* rhombohedral Li₂Si (space group R3̄m), -3% axial strain in the [0001] direction: GGA-PBE theoretical band gap 0.00 eV
* tetragonal CrTiCN (space group P4/mmm), -2% axial strain in the [100] direction: DFT-LDA (remark: not the ground state) theoretical band gap 0.00 eV
* rhombohedral ScGeSbTe₄ (space group R3m), biaxial ε∥ = +2%, (0001) plane: r²SCAN (remark: doubtful: the gap is so narrow that the bands may be crossed or inverted) theoretical band gap 0.13 eV
* orthorhombic CoNiPAs (space group Pmm2), at 16 GPa: GGA-PBEsol theoretical band gap 0.00 eV